Computed values

TiHf2TaSe8 (P2/m), Cl substituting for Se (site 2 of 4), 1 in 16 by rVV10 (remark: doubtful: a reported test of magnetic order or of stability may not show what is said of it) -> N(E) within ~0.4 eV of EF 0.367 states/eV per atom
NiCoFe5Mn (Immm, #71), neutral nickel vacancy, 32-atom cell by PBEsol+DMFT -> highest long-lived on-site d-electron moment in the paramagnetic (PM) phase 2.885 μ_B, largest instantaneous d-shell magnetic moment 3.252 μ_B
AuMgCa2 (P4/mmm, #123), neutral magnesium vacancy, 32-atom cell by hybrid DFT (HSE06) -> N(E) within ~0.4 eV of EF 0.587 states/eV per atom
InZn4Pt3Sr2 (C222, #21), nickel substitutional on zinc (site 1 of 3), 1 in 12 by PET-OMat-S (machine-learned potential) -> energy of substitution 1.01 eV
ordered GaAs0.125Sb0.875 (Amm2, #38), neutral arsenic antisite on the antimony site (site 1 of 4), 32-atom cell by DFT (r2SCAN) -> average outward breathing displacement of the defect's nearest neighbours -0.132 Å, maximum atomic displacement in the host lattice 0.145 Å
Ti3C2O (C2/m, #12) by r²SCAN+D3(BJ)-ATM -> N(E) within ~0.4 eV of EF 0.330 states/eV per atom
Y4InSnC2 (P-6m2), neutral Sn interstitial, 32-atom cell by DFT (r2SCAN) -> N(E) within ~0.4 eV of EF 0.349 states/eV per atom
ZnPdHf2Ge2 (Pmc21, #26), aluminum substitutional on zinc, 1 in 4 by SOGGA -> energy of substitution -0.24 eV
Ga4N3As (Pm, #6), neutral nitrogen vacancy (site 4 of 6), 32-atom cell, from the pure elements by DFT-PBEsol -> E_form 2.76 eV
Nb4Ta2As3P3 (Cm, #8) by BEEF-vdW -> N(E) within ~0.4 eV of EF 0.261 states/eV per atom
PbSnSi4Ge6 (C2, #5) by DFT (r2SCAN) (remark: doubtful) -> electron band mass 0.11 m_e
L1₂-ordered AgPd3, (111) facet, 11.3 Å film by DFT (r2SCAN) -> work function 5.05 eV
RuBa3NaO6 (R-3c, #167), cobalt substitutional on ruthenium, 1 in 4 by DFT-PBEsol (remark: not the ground state; doubtful: the moment doesn't fit the electron count, so bands are partly filled on this k-mesh) -> total spin magnetic moment of the cell 9.952 μ_B, maximum spin magnetic moment on a single atom 1.508 μ_B
GaAu4Hf (Cmmm, #65) by DFT (r2SCAN) -> volume 17.7 A^3/atom
Sn2GeTe3Se (Cm) by HISS+SOC -> N(E) within ~0.4 eV of EF 0.295 states/eV per atom, mixing enthalpy with respect to C2/m Sn2GeTe4 and C2/m Sn2GeSe4 -4.631 meV atom⁻¹
YCa6Se8 (I4/mmm, #139), hafnium substitutional on calcium, 1 in 12 by DFT (r2SCAN) -> lattice parameter a 8.287 Å, unit-cell edge length c 11.81 Å, average bond length at the dopant site (6 nearest neighbors) 2.729 Å, volume change per atom -2.025 %